Calculated properties

PBE0-D3(BJ)//ωB97X-D3(BJ) gives the gas-phase ion-pair formation e⁻ + Ir(OH) → Ir⁺ + OH⁻ + e⁻ (remark: not checked against measurements; a ground state's spin is unsure) a 0 K thermochemical threshold energy of 10.50 eV.